MoCl5 adsorbed on a full inhibitor layer of hexafluoroacetylacetone (enol) (bound by Hhfac + OH* → C5HO2F6* + H2O; 2.7 per nm²) on amorphous Al2O3 with 7.2×10¹⁴ OH/cm² (1.11 nm² of surface per supercell) was studied in r²SCAN+rVV10 (remark: one patch of a glass that a learned potential made; the slab has a lower form), where its minimum interatomic distance between Cl of the adsorbed molecule and F of the inhibitor layer equals 3.17 Å, its precursor Mo height above the top non-hydrogen atom of the undisturbed layer equals 1.2 Å and its net molecular charge in the adsorbed state (Bader partitioning) equals 0.02 e.